Simulation summary

PBEsol gives the (110) facet of GeInNi in F-43m, No. 216 (slab thickness = 10.4 Å) a calculated band gap of 0.0 eV.
PBEsol gives the (110) facet of Ga4Rh5Ti in P4/mmm, No. 123 (slab thickness = 4.2 Å) a density of states within about 0.2 eV of the Fermi level of 0.661 states/eV per atom.